Calculated properties

We ran r²SCAN on Nb5Si3 (I4/mcm) and found that its root mean square Fermi speed is 0.49 ×10⁶ m/s, its states of both spins at Fermi level is 0.36 per eV per atom, its electron phonon coupling lambda is 0.31, its transport electron phonon coupling is 0.31, its phonon energy below which half of the transport coupling lies is 22 meV and its phonon energy below which half of the resistivity at 77 K lies is 21 meV. We ran PBEsol + spin-orbit coupling on Pt5TlSi (P4/mmm) and found that its root mean square Fermi speed is 0.40 ×10⁶ m/s, its coupling weighted logarithmic mean phonon energy is 9.8 meV, its coupling weighted root mean square phonon energy is 14 meV, its lambda times mean square phonon energy is 69 meV², its phonon energy below which half of lambda lies is 9.3 meV and its highest phonon energy is 46 meV. When Cd₂PdSr (Cmcm, no. 63) is calculated with r²SCAN, the root mean square Fermi speed is 0.58 ×10⁶ m/s, the coupling weighted logarithmic mean phonon energy is 8.7 meV, the coupling weighted root mean square phonon energy is 10 meV, the lambda times mean square phonon energy is 47 meV², the phonon energy below which half of lambda lies is 9.4 meV and the highest phonon energy is 18 meV. When Rh₃W (P6₃/mmc, no. 194) is calculated with PBEsol + spin-orbit coupling, the root mean square Fermi speed is 0.36 ×10⁶ m/s, the coupling weighted logarithmic mean phonon energy is 22 meV, the coupling weighted root mean square phonon energy is 23 meV, the lambda times mean square phonon energy is 200 meV², the phonon energy below which half of lambda lies is 23 meV and the highest phonon energy is 33 meV. We ran r²SCAN on Y2Ru (I4/mcm) and found that its root mean square Fermi speed is 0.43 ×10⁶ m/s, its coupling weighted logarithmic mean phonon energy is 10 meV, its coupling weighted root mean square phonon energy is 12 meV, its lambda times mean square phonon energy is 57 meV², its phonon energy below which half of lambda lies is 11 meV and its highest phonon energy is 24 meV. We ran r²SCAN on In₃SbTe₂ (indium antimony telluride) (Immm, no. 71) and found that its root mean square Fermi speed is 1.15 ×10⁶ m/s, its coupling weighted logarithmic mean phonon energy is 9.6 meV, its coupling weighted root mean square phonon energy is 11 meV, its lambda times mean square phonon energy is 51 meV², its phonon energy below which half of lambda lies is 10 meV and its highest phonon energy is 17 meV. We ran r²SCAN on L12 InPt₃ and found that its root mean square Fermi speed is 0.44 ×10⁶ m/s, its coupling weighted logarithmic mean phonon energy is 10 meV, its coupling weighted root mean square phonon energy is 11 meV, its lambda times mean square phonon energy is 54 meV², its phonon energy below which half of lambda lies is 10 meV and its highest phonon energy is 23 meV. When Cu₄RuY₅ (P4/mmm, no. 123) is calculated with r²SCAN, the root mean square Fermi speed is 0.49 ×10⁶ m/s, the coupling weighted logarithmic mean phonon energy is 11 meV, the coupling weighted root mean square phonon energy is 13 meV, the lambda times mean square phonon energy is 74 meV², the phonon energy below which half of lambda lies is 11 meV and the highest phonon energy is 25 meV. We ran r²SCAN on NbPt₂ (Immm, no. 71) and found that its root mean square Fermi speed is 0.68 ×10⁶ m/s, its coupling weighted logarithmic mean phonon energy is 16 meV, its coupling weighted root mean square phonon energy is 18 meV, its lambda times mean square phonon energy is 130 meV², its phonon energy below which half of lambda lies is 16 meV and its highest phonon energy is 33 meV. We ran r²SCAN on ZrNbB4 (P6/mmm) and found that its root mean square Fermi speed is 0.90 ×10⁶ m/s, its coupling weighted logarithmic mean phonon energy is 40 meV, its coupling weighted root mean square phonon energy is 53 meV, its lambda times mean square phonon energy is 1000 meV², its phonon energy below which half of lambda lies is 29 meV and its highest phonon energy is 97 meV. When tetragonal tin monophosphide is calculated with PBEsol + spin-orbit coupling, the root mean square Fermi speed is 1.34 ×10⁶ m/s, the coupling weighted logarithmic mean phonon energy is 17 meV, the coupling weighted root mean square phonon energy is 22 meV, the lambda times mean square phonon energy is 180 meV², the phonon energy below which half of lambda lies is 25 meV and the highest phonon energy is 34 meV. When AgNiSc₂ (P4/mmm, no. 123) is calculated with r²SCAN, the root mean square Fermi speed is 0.54 ×10⁶ m/s, the coupling weighted logarithmic mean phonon energy is 11 meV, the coupling weighted root mean square phonon energy is 14 meV, the lambda times mean square phonon energy is 110 meV², the phonon energy below which half of lambda lies is 9.6 meV and the highest phonon energy is 32 meV.